Calculated properties

With r2SCAN, we obtain for BaRu2Sn (R-3m) a formation energy from the elements of -0.05 eV/atom.